Calculated properties

## Ni₂PdSi (Cmcm)
r²SCAN results
Fermi-level DOS projected onto Ni 3d orbitals (per eV per Ni atom): 0.61
Fermi-level DOS projected onto Pd 4d orbitals (per eV per Pd atom): 0.24
Fermi-level DOS projected onto Si 3p orbitals (per eV per Si atom): 0.29